Within PET-MAD-S 1.6 (machine-learned potential), tetragonal ZrAg3 (space group P4/nmm) is found to have a Voigt–Reuss–Hill shear modulus of 30.04 GPa, a modulus of elasticity (Hill average) of 80.51 GPa, an elastic tensor component C11 of 114.1 GPa, an elastic tensor component C12 of 59.84 GPa, an elastic tensor component C13 of 75.90 GPa and an elastic tensor component C33 of 103.6 GPa.